Computed values

Within PBE+U, Li2MnRhF7 (Ima2) is found to have a total magnetic moment per atom of 0.00 μB per atom.
Within PBE+U, quadruple perovskite NaMn7O12 (Im-3, no. 204) is found to have a total magnetic moment per atom of 1.30 μB per atom.
MgMnSe2 (Cm, no. 8) (lattice fixed to that of MgMnS2) was studied in SCAN, where its total magnetic moment per atom equals 1.25 μB per atom.
In the lab, Co (Fm-3m) shows a saturation moment per atom of 1.7 μB (fcc, bulk phase value). Within DFT (PBE), Co (Fm-3m) is found to have a total magnetic moment per atom of 1.60 μB per atom.
B1 iron(II) oxide (+0.5% biaxial strain parallel to (001)) was studied in DFT (PBEsol), where its total magnetic moment per atom equals 2.00 μB per atom.
ordered MnP0.5As0.5 (Pmc21, no. 26) (+0.75% biaxial strain parallel to (001)) was studied in DFT (PBE), where its total magnetic moment per atom equals 0.78 μB per atom.
VSi (F-43m) was studied in DFT (PBEsol), where its total magnetic moment per atom equals 0.28 μB per atom.
Within PBE+U, NaNiNbO4 (P4322, no. 95) is found to have a total magnetic moment per atom of 0.00 μB per atom.
Within DFT (PBE), Sr2ZrRuO6 (P4/mmm, no. 123) (remark: not the ground state) is found to have a total magnetic moment per atom of 0.14 μB per atom.
Within WC, LuAg2FeO4 (C2/m) is found to have a total magnetic moment per atom of 0.62 μB per atom.
VPt3S8 (P2/m, no. 10) (lattice fixed to that of VPt3Se8) was studied in PBE+D3(BJ), where its total magnetic moment per atom equals 0.10 μB per atom.
Co4Ni3Cu (Pmmm) was studied in r2SCAN+rVV10, where its total magnetic moment per atom equals 1.19 μB per atom.
Na2LiNi3O6 (P-1) (-4.5% biaxial strain in the (010) plane) was studied in DFT (r2SCAN), where its total magnetic moment per atom equals 0.25 μB per atom.
Within DFT (PBEsol), WFeZn2 (P4/mmm, no. 123) is found to have a total magnetic moment per atom of 0.65 μB per atom.
Within DFT-LDA, TiMo2ReS8 (P3m1) (+3% biaxial strain in the (0001) plane) is found to have a total magnetic moment per atom of 0.00 μB per atom.
KNaFeF4 (I4mm) (+2% uniaxial strain along [001], other dimensions held) was studied in DFT (PBEsol), where its total magnetic moment per atom equals 0.00 μB per atom.
Ag2CrOF4 (Cmc21, no. 36) was studied in DFT (r2SCAN), where its total magnetic moment per atom equals 0.25 μB per atom.
CaMnAsBi (I4/mmm) (+4.5% biaxial strain in the (001) plane) was studied in HSE03, where its total magnetic moment per atom equals 0.00 μB per atom.
LiMg14MnO16 (P4/mmm, no. 123) was studied in DFT (PBEsol), where its total magnetic moment per atom equals 0.12 μB per atom.
FeReO3F2 (Cmcm, no. 63) was studied in DFT (r2SCAN), where its total magnetic moment per atom equals 0.56 μB per atom.
PbV3O8 (Cmmm) was studied in PBE+U, where its total magnetic moment per atom equals 0.24 μB per atom.
Within PBE+D3(BJ), VPtTe4 (P2/m, no. 10) (uniaxially strained by -2.4% along [100], zero transverse strain) is found to have a total magnetic moment per atom of 0.28 μB per atom.
Within DFT (PBEsol), SrBeTiPb2 (P4/nmm) (-0.75% biaxial strain in the (001) plane) (remark: doubtful) is found to have a total magnetic moment per atom of 0.25 μB per atom.
Mn2ZnAl (P4/mmm, no. 123) was studied in DFT-LDA, where its total magnetic moment per atom equals 1.19 μB per atom.